Crystal	Symmetry	System	Method	Remark	Result
β-Si3N4	P63/m	B on Si's site next to Hf on Si's site, charge 0, C1 but nearly Cs symmetry, local vibrational mode: the highest of 3, mostly of atoms other than the defect's B, in a phonon gap	PBEsol at r2SCAN's lattice	its lab check passed, but had no case like this	harmonic wavenumber 815 cm^-1
monoclinic hafnium dioxide	-	complex of a N interstitial and a H interstitial, charge +2, C1 symmetry, local vibrational mode: the 4th highest of 4	r2SCAN	its lab check passed, but had no case like this; the structure may be metastable in r2SCAN	harmonic wavenumber 924 cm^-1; localised-mode wavenumber in the harmonic approximation for ¹⁵N rather than ¹⁴N on the defect's N site 907 cm^-1
diamond cubic silicon	-	complex of an O interstitial and a substitutional Au impurity, charge +1, Cs symmetry, local vibrational mode: the 2nd highest of 2, mostly of atoms other than the defect's O	HSE06 at r2SCAN's lattice	-	vibrational wavenumber in the harmonic approximation using a cell with 64 sites and a single k point 608 cm^-1
a-SiO2 with 4.1 surface OH sites per nm²	-	loss peak (mostly the O-H stretch of hydrogen-bonded OH bonded to Si) in the infrared difference spectrum (after less before, reacting groups only, field normal to the surface, 20 cm-1 line width) of the step O-H* + SiMe2(NMe2)2 → O-SiMe(NMe2)2* + CH4, in-plane cell area of 1.5 nm²	r2SCAN+rVV10	such values missed their lab check in r2SCAN+rVV10; one small patch, and a learned potential made the glass; the product may have lower forms	harmonic wavenumber 3604 cm^-1
hydroxylated α-Al2O3(0001), with 15.3 bridging OH per nm²	-	band of the O-H stretch of weakly hydrogen-bonded OH bonded to two Al (one mode per cell) at the reacting site before the step O-HfCl3* + H2O → O-HfCl2(OH)* + HCl (earlier: HfCl4 binds at O-H and loses Cl as HCl), 1.4 nm² cell	PBEsol	such values missed their lab check in r2SCAN+rVV10	harmonic wavenumber 3566 cm^-1
H-passivated Si0.5Ge0.5(100)-2×1 surface with one H atom per dimer atom	-	band of the bend of GeH bonded to Ge and two Si (mixed with the bend of GeH bonded to two Ge and Si; 4 modes per cell), in-plane cell area of 1.2 nm²	rev-vdW-DF2	one random arrangement of the alloy	harmonic freq. (intensity-weighted avg.) 531 cm^-1
wurtzite GaN	P63mc	Li on Ga's site next to interstitial H, charge -1, C3v symmetry, local vibrational mode: the 3rd highest of 6, mostly of atoms other than the defect's H and Li, in a phonon gap	HSE06 at r2SCAN's lattice	its lab check passed, but had no case like this	harmonic wavenumber 507 cm^-1
4H-silicon carbide	P63mc, no. 186	complex of antisite Si on the C sublattice and Cl substituting for C, 4H polytype, charge +1, Cs symmetry, local vibrational mode: the 2nd highest of 3, in a phonon gap	RPBE at r2SCAN's lattice	its lab check passed, but had no case like this; the structure may be metastable in r2SCAN	harmonic wavenumber 672 cm^-1
2H-MoS2	P63/mmc	O on S's site next to interstitial H, 2H polytype, at the measured lattice, charge +1, C3v symmetry, local vibrational mode: the highest of 3, mainly a stretch of O-H	HSE06	-	harmonic wavenumber 3686 cm^-1